Simulation summary

Compound & System & Method & Remark & ⁷¹Ga quadrupolar coupling constant C_Q [MHz] & EFG asymmetry parameter η \\
\hline
Ga$_2$O$_3$ in the amorphous state & Ga atom (with a share of the trapped electrons; neighbours O at 1.85, 1.93 and 1.99 Å; nearest metal Ga at 2.47 Å; 1.46 Å from the defect) at an O vacancy holding one H (charge -1; as H on metal; the missing O was bonded to 4 Ga; nearest metals Ga at 1.2 Å, Ga at 1.5 Å, Ga at 3.2 Å, Ga at 3.4 Å and Ga at 3.4 Å) & r²SCAN & such values missed their lab check; a learned potential made the glass; metals trap two of the electrons, and in HSE06 such forms are almost never as stable as charge +1 & 25.2 & 0.44 \\